Computed values

Formula	Functional	Remark	Thermochemical threshold energy at 0 K [eV]
reaction Hf(SH)3(g) + e⁻ → Hf(SH)2(g) + SH⁻(g)	CCSD(T)//ωB97X-D3(BJ)	not checked against measurements	1.53